Calculated properties

compound; system; theory; remark; result
amorphous SiO₂ with 4.1 OH/nm²; "reaction [C4H10O3P]* + Ru(dmbd)(CO)3 → [C4H10O3P]Ru(dmbd)(CO)2* + CO (Ru(dmbd)(CO)3 = tricarbonyl(2,3-dimethylbutadiene)ruthenium) at a full inhibitor layer of butylphosphonic acid (bound by BuPO3H2 + OH* → PC4H10O3* + H2O; 3.4 per nm²), less one molecule per cell,, 1.45 nm² surface unit cell"; r2SCAN+rVV10; "an unconfirmed saddle; one patch of a glass that a learned potential made; the reference layer relaxed to a lower form; the slab has a lower form"; "transition-state Ru–O distance (reacting atoms) 2.65 Å; transition-state Ru–C distance (reacting atoms) 2.61 Å"
low-density a-InGaZnO₄ (ρ = 5.53 g/cm³); "O atom (bonded to 1 In, 1 Ga and 1 Zn; 2.93 Å from the defect) at an O vacancy holding one H (charge +1; as H on metal; the missing O was bonded to 3 Ga and 1 Zn; nearest metals Ga at 2.1 Å, Zn at 2.2 Å, Ga at 2.4 Å, Ga at 2.5 Å and Ga at 3.1 Å)"; LAK on r2SCAN geometries; "such values missed their lab check; a learned potential made the glass; the structure isn't a minimum in HSE06"; electric quadrupole coupling constant C_Q of the O-17 nucleus 5.20 MHz